Calculated properties

1. cubic BaSnO3 (space group Pm-3m, cubic): DFT-LDA modulus of rigidity (Hill average) 104.2 GPa, Young's modulus (Voigt–Reuss–Hill average) 259.0 GPa, elastic constant C11 314.4 GPa, elastic constant C12 94.38 GPa, elastic constant C44 100.6 GPa; vs lab value: shear modulus = 99.9 GPa (cubic, ceramic, 298 K, about 95% dense), Young's modulus = 244 GPa (ceramic, 298 K, 95% dense)
2. Ag3Zn3Si2 (space group Pmm2, orthorhombic): r2SCAN meta-GGA formation energy per atom 0.24 eV per atom
3. NbMoN2 (space group P-6, hexagonal): SevenNet-l3i5 (machine-learned potential) average volume per atom 11.4 Å³ per atom
4. CsMgF3 (space group Pm-3m), on the lattice of RbMgF3: PBE+D3(BJ) computed bandgap 7.48 eV